First-principles data

Crystal  Symmetry  System  experiment  Method  Result
α-quartz silicon(IV) oxide  P3121  -3% biaxial (0001) strain at constant perpendicular cell length  unstrained SiO2 (quartz, P3121): refractive index 1.544 (at 589 nm, birefringent); unstrained SiO2 (α-quartz, P3121): electronic permittivity 2.4, size of the birefringence 0.0092 (single crystal, at 550 nm)  DFT (PBEsol)  lowest Γ-point phonon frequency excluding acoustic modes (imaginary reported as negative) 133.7 cm-1; ε_∞ (isotropic average) 2.570; long-wavelength index of refraction (isotropic average) 1.603; birefringence Δn (n_e − n_o) 0.019
BaB6  Pm-3m  -2.4% biaxial strain in the (110) plane  -  DFT (PBEsol)  lowest Γ-point phonon frequency excluding acoustic modes (imaginary reported as negative) 180.5 cm-1
trigonal Mo1 W2  P-3m1  -  -  DFT (r2SCAN)  lowest Γ-point phonon frequency excluding acoustic modes (imaginary reported as negative) 164.1 cm-1
InTe  -  sheet, on the lattice of InSe  -  PBE+D3(BJ)+SOC  lowest Γ-point phonon frequency excluding acoustic modes (imaginary reported as negative) 29.40 cm-1
rhombohedral N5 Nb2 Ti2 Zr1  R3m  -  -  PET-OMat-S (machine-learned potential)  lowest Γ-point phonon frequency excluding acoustic modes (imaginary reported as negative) 98.56 cm-1
hexagonal Ge3 Si1  P-6m2  -  -  PET-OMat-S (machine-learned potential)  lowest Γ-point phonon frequency excluding acoustic modes (imaginary reported as negative) 51.69 cm-1
rhombohedral Al2 In1 Sc1 Se6  R3  -  -  DFT (PBEsol)  lowest Γ-point phonon frequency excluding acoustic modes (imaginary reported as negative) 72.46 cm-1; ε_∞ (isotropic average) 10.95; long-wavelength index of refraction (isotropic average) 3.309
scheelite-type sodium rhenate(VII)  -  +3.6% biaxial strain parallel to (001)  -  DFT (PBEsol)  lowest Γ-point phonon frequency excluding acoustic modes (imaginary reported as negative) 72.13 cm-1; ε_∞ (isotropic average) 2.998; long-wavelength index of refraction (isotropic average) 1.732; birefringence Δn (n_e − n_o) 0.072